α-cristobalite SiO₂(101) surface with 4.9 single silanol groups per nm², band of the O-H stretch of weakly hydrogen-bonded OH bonded to Si (one mode per cell) at the reacting site after the step O-H* + SiMe3(NC4H8) → O-SiMe2(NC4H8)* + CH4, cell covering 1.6 square nanometres; rev-vdW-DF2 (remark: the product may have lower forms); bond length averaged over the stretching bonds 0.979 Å